Calculated properties

* ordered Mg0.5Zn0.5Sc (Fm-3m): BLYP electronic DOS in a window of about ±0.2 eV centered on the Fermi energy 1.143 states/eV per atom, average Fermi velocity 2.354 10⁵ m/s, Voigt–Reuss–Hill shear modulus 28.63 GPa, aggregate Young's modulus Y (VRH) 73.28 GPa, elastic stiffness coefficient c11 72.37 GPa, elastic stiffness coefficient c12 46.94 GPa
* PdCu2Al (F-43m): PBEsol electronic DOS in a window of about ±0.2 eV centered on the Fermi energy 0.322 states/eV per atom, average Fermi velocity 10.49 10⁵ m/s, elastic stiffness coefficient c11 163.9 GPa, elastic stiffness coefficient c12 165.9 GPa, elastic stiffness coefficient c44 95.02 GPa, Drude ħω_p (rms average over x, y and z) 8.608 eV
* AgAl2B6 (silver aluminum boride) (P6/mmm): LDA electronic DOS in a window of about ±0.2 eV centered on the Fermi energy 0.196 states/eV per atom
* TiTa2W3 intermetallic (P-3m1): PBEsol electronic DOS in a window of about ±0.2 eV centered on the Fermi energy 1.042 states/eV per atom, Voigt–Reuss–Hill shear modulus 76.69 GPa, aggregate Young's modulus Y (VRH) 208.2 GPa, elastic stiffness coefficient c11 342.0 GPa, elastic stiffness coefficient c12 186.9 GPa, elastic stiffness coefficient c13 197.6 GPa
* HfNb3N4 (hafnium niobium nitride) (Pmmm), fixed HfZr3N4 cell: r2SCAN electronic DOS in a window of about ±0.2 eV centered on the Fermi energy 0.497 states/eV per atom
* ScCoSi (scandium cobalt silicide) (P4/nmm), fixed LuCoSi cell: optB88-vdW+U electronic DOS in a window of about ±0.2 eV centered on the Fermi energy 0.797 states/eV per atom
* TiAg2 intermetallic (Cmcm): AM05 (remark: not the ground state) electronic DOS in a window of about ±0.2 eV centered on the Fermi energy 0.580 states/eV per atom, spin polarisation of the electronic states near the Fermi level 14.66 %, maximum atom-resolved spin moment 0.502 μ_B
* YPt5 intermetallic (F-43m), fixed YAu5 cell: BLYP electronic DOS in a window of about ±0.2 eV centered on the Fermi energy 1.169 states/eV per atom